Computed values

compound; method; remark; rate per path of descending the step by a hop (25 °C) [s⁻¹]; rate per path of descending the step by a hop (100 °C) [s⁻¹]; rate per path of descending the step by a hop (250 °C) [s⁻¹]; rate per path of descending the step by a hop (400 °C) [s⁻¹]
single Sn adatom at an A step (with a square microfacet) of Rh(111); transition-state theory on RPBE with PBEsol's prefactor; the same calculation in r2SCAN+rVV10 missed its lab check on barriers; 490000; 9.6e+06; 2.9e+08; 1.9e+09